Computed values

Q: What does HSE06 ΔSCF on r²SCAN+rVV10 geometries give for a surface S atom (bonded to Ge, and to Hf of the adsorbate; accepting an H bond from S; 0.1 Å below the adsorbate-free surface's top heavy atom) beside the adsorbed product of the step S-H* + Hf(NMe2)4 → S-Hf(NMe2)3* + HNMe2 on Ge(100)(2×1) with 0.5 ML SH and 0.5 ML H paired on each dimer, with SH confined to one side of the row (adsorbed at a surface density of 0.78 × 10¹⁴ per cm²) (remark: its lab check passed, but had no case like this; the product may have lower forms)?
A: The S 2p3/2 binding energy (referenced to the vacuum level of the adsorbate-free surface, calibrated to one measured line) is 166.06 eV.

Task: estimate the HSE06 ΔSCF on r²SCAN+rVV10 geometries result for an S atom (bonded to 2 H, and to Si of the surface) of intact adsorbed H2S on bare Si₀.₅Ge₀.₅(100) slab with surface dimers buckled in a p(2 × 2) pattern (adsorbed at a surface density of 0.82 × 10¹⁴ per cm²) (remark: its lab check passed, but had no case like this; one random arrangement of the alloy; at best metastable, as a reacted form is lower).
Answer: S 2p3/2 binding energy (referenced to the vacuum level of the adsorbate-free surface, calibrated to one measured line) 169.39 eV